Calculated properties

DFT-r2SCAN run on Eu2BrClF2 in P4mm (remark: without LO-TO splitting) finished: highest Γ-point phonon frequency = 305 cm-1
DFT-r2SCAN run on IrNi8 in I4/mmm (remark: without LO-TO splitting) finished: highest Γ-point phonon frequency = 285 cm-1
DFT-r2SCAN run on BaMnRhO6 in P312 (remark: without LO-TO splitting) finished: highest Γ-point phonon frequency = 672 cm-1
DFT-r2SCAN run on tribarium tungstate (Ba3WO6) in C2/m (remark: without LO-TO splitting) finished: highest Γ-point phonon frequency = 792 cm-1